Simulation summary

Task: estimate the hybrid DFT (HSE06) result for the vacancy-F pair (V_Ga–F_i) in hexagonal GaN (charge -1, spin 1/2, about C1 symmetry, nucleus: Ga with 4 N at 1.92 to 1.96 Å, 1.92 Å from the atom with the most spin) (remark: the isotropic part lacks core polarization).
Answer: principal value of A(⁶⁹Ga) closest to zero -102 MHz, ⁶⁹Ga A-tensor eigenvalue of intermediate magnitude -105 MHz and principal value of A(⁶⁹Ga) with the greatest magnitude -107 MHz

Q: What does hybrid DFT (HSE06) give for Zn replacing Ga in β-Ga2O3 (charge +1, spin 1, on the Ga site with 4 O at a mean 1.84 Å, about Cs symmetry, nucleus: Ga with 6 O at 1.92 to 2.06 Å, 2.04 Å from the atom with the most spin, mean of 2 alike) (remark: the isotropic part lacks core polarization)?
A: The principal value of A(⁶⁹Ga) closest to zero is -23.9 MHz, the ⁶⁹Ga A-tensor eigenvalue of intermediate magnitude is -24.2 MHz and the principal value of A(⁶⁹Ga) with the greatest magnitude is -24.4 MHz.